Simulation summary

decomposition of surface-bound SiCl₃N(CH₃)₂ to SiCl₂N(CH₃)₂* and Cl* on Ru/Si-terminated CsCl-type RuSi (110); r2SCAN+rVV10//rev-vdW-DF2 (remark: not checked against measurements); reaction energy E_rxn, non-interacting separate adsorbates: -0.81 eV